excess Y atom in non-crystalline Ru$_{46}$W$_{28}$N$_{26}$, geometry-optimized from the largest cavities, site average by r2SCAN (remark: this method missed its lab check; a learned potential made the glass; the glass settled further at some sites; an estimate, as the glass settled further at some sites; single hops understate the barrier to diffusion) → solution energy at the easiest hop's saddle (against bulk Y) -0.41 eV
amorphous oxide of In and Ga in the atomic ratio 1:5, Ga atom (neighbours O at 1.85, 1.86, 1.90 and 2.21 Å; H at 1.67 Å; nearest metal Ga at 2.94 Å; 1.67 Å from the defect) at an O vacancy holding two H (charge 0; as two H on metals; the missing O was bonded to 3 Ga; nearest metals Ga at 1.9 Å, Ga at 1.9 Å, Ga at 2.1 Å, Ga at 3.1 Å and Ga at 3.6 Å) by r2SCAN ΔSCF (remark: not checked against measurements; a learned potential made the glass) → core-level Ga 2p binding-energy shift (relative to its element's mean in the defect-free film) -0.20 eV
an adlayer of CN on Rh(100), 1.16 nm² cell by rev-vdW-DF2 → mean formation energy per adsorbate (0.9 per nm², against CH4(g), NH3(g) and H2(g)) 1.44 eV, mean formation energy per adsorbate (3.4 per nm², against CH4(g), NH3(g) and H2(g)) 1.50 eV, mean formation energy per adsorbate (5.2 per nm², against CH4(g), NH3(g) and H2(g)) 1.59 eV, mean formation energy per adsorbate (6.9 per nm², against CH4(g), NH3(g) and H2(g)) 1.70 eV, mean formation energy per adsorbate (8.6 per nm², against CH4(g), NH3(g) and H2(g)) 2.16 eV, mean formation energy per adsorbate (10.3 per nm², against CH4(g), NH3(g) and H2(g)) 2.44 eV
MoN (Pnma, no. 62), zirconium diffusion via vacancies, substituting for Mo, with an Mo vacancy partner, cell setting b < c < a by r2SCAN (remark: this method missed its lab check; the perfect host can distort, which makes this less sure; a structure wasn't relaxed in its final electronic state) → activation energy of diffusion at a fixed vacancy concentration 2.53 eV